Computed values

Fe-Ni-Ga compound FeNi5Ga2 [I4/mmm], (100) slab, d_slab = 7.3 Å by PBEsol => net spin moment 0.51 μB/atom
terbium boride TbB6 [Pm-3m], (111) slab, d_slab = 7.1 Å by PBEsol+SOC => net spin moment 0.84 μB/atom
Fe-Ir compound Fe3Ir, (100)-oriented slab, ~8 Å slab cut parallel to {0001} of the hexagonal parent structure, with Mn occupying the outermost Fe sites by HISS => net spin moment 2.92 μB/atom
La2Co4SiGeN2 [Amm2] by r2SCAN => net spin moment 0.48 μB/atom
Ni-Cu compound Ni3Cu4 [C2/m], (100) slab, d_slab = 5.4 Å by PBEsol => net spin moment 0.14 μB/atom
chromium tantalum carbide CrTaC2 [P4/mmm], (110) slab, d_slab = 10.8 Å by PBEsol (remark: doubtful) => net spin moment 0.24 μB/atom
Pd5Ni [P4/mmm], (101) surface, 10.6 Å film by HISS => net spin moment 0.52 μB/atom
Fe-Co-Ni compound Fe3Co2Ni [P3m1] by HSE06 (remark: not the ground state) => net spin moment 2.24 μB/atom
Br1 Eu2 H3 (11-20) surface [P-3m1], d_slab = 7.9 Å by HSEsol => net spin moment 2.33 μB/atom
Mn-Pt-Ni compound MnPt6Ni5 [P2/m], (001) slab, d_slab = 19.4 Å by r2SCAN => net spin moment 0.88 μB/atom
Sc-Zr-Co compound Sc2ZrCo3 [P4/mmm] by PBEsol => net spin moment 0.19 μB/atom
Fe-Pt compound FePt8, (100)-oriented slab, ~8 Å thick ({110} of the parent cubic lattice), outermost Pt replaced by Ag by r2SCAN => net spin moment 0.50 μB/atom
Co-Pt-Ni compound Co2Pt5Ni3 [C2/m], (100) slab, d_slab = 16.3 Å by SOGGA => net spin moment 0.79 μB/atom
Ge1 Si5 V1 W2 (100) surface [Fmm2], d_slab = 6.8 Å by HISS => net spin moment 0.23 μB/atom
Pd-Ni compound PdNi4, (110)-oriented slab, approximately 8 Å thick, {210} in cubic notation by PBEsol => net spin moment 0.61 μB/atom
Ta-Fe compound Ta5Fe [P4/mmm], (101) slab, d_slab = 12.1 Å by r2SCAN => net spin moment 0.13 μB/atom
cesium chromium fluoride Cs2CrF6, (110)-oriented slab, approx. thickness 13 Å, Cl instead of the outermost F by r2SCAN (remark: doubtful: the smearing may have much effect on the result) => net spin moment 0.23 μB/atom
Co-Pt-Cu compound Co2Pt3Cu [P4/mmm] by PBEsol+SOC => net spin moment 0.79 μB/atom
Ti2Cu3Al [P63/mmc], (10-10) surface, 12.8 Å film by r2SCAN => net spin moment 0.50 μB/atom
chromium iron antimonide CrFeSb4 [P2/m] by HSE12s => net spin moment 0.73 μB/atom
potassium sodium nickel oxide KNa2NiO2 [I4/mmm] by LDA+U => net spin moment 0.17 μB/atom
V-Mo-Mn compound V2MoMn [Fm-3m], (110) slab, d_slab = 6.2 Å by PBEsol+SOC => net spin moment 0.17 μB/atom
Sr2Cu2CoO2S2 [I4/mmm], (100) surface, 7.6 Å film by LDA => net spin moment 0.26 μB/atom
Sr2FeRuO6 [Fm-3m] by PBEsol => net spin moment 0.60 μB/atom